Computed values

- CuGeO3 (P21/c, monoclinic), (010)-oriented surface, 10.1 Å film: HISS max. atomic spin moment ms 0.788 μ_B
- intermetallic ZrCoZnIn (F-43m, cubic), neutral In antisite on the Zn site (In_Zn), 32-atom cell, from the pure elements: r2SCAN ΔEf 1.02 eV
- MnCo2PdNi4 (Pmmm): PBEsol mean atomic volume 11.2 Å^3/atom
- tungsten arsenide (WAs) (I41md, tetragonal): r2SCAN mean atomic volume 16.3 Å^3/atom